Within r²SCAN, Cu substituting for Si at the Σ13 (510)[001] symmetric tilt grain boundary in diamond-cubic Si (substituting for Si 0.3 Å from the boundary plane, charge 0, one solute atom per 1.51 nm²) (remark: not checked against measurements) is found to have a segregation energy ΔE_seg from a bulk Si substitutional site (negative if bound) of -0.55 eV.